Calculations on Bi2ScLiO7 [C2] with DFT-PBE (remark: doubtful) yield an ε(0) of 20.9. Calculations on NiMnP2S6 [C2] (+2.4% isotropic strain within the (001) plane) with rev-vdW-DF2 yield a largest local magnetic moment (spin contribution) of 4.117 Bohr magnetons, a total energy per atom referenced to zero strain of 9.749 meV/atom and an average in-plane stress (σ_xx + σ_yy)/2 (tensile > 0) of 3.411 GPa. With DFT-PBE, we obtain for R-phase bismuth ferrite (remark: doubtful) a m_h* (harmonic average over directions) of 3.264 m_e. Calculations on SnSi3 [P3] with PET-OMAD-S (machine-learned potential) yield an average volume per atom of 23.1 Å³/atom.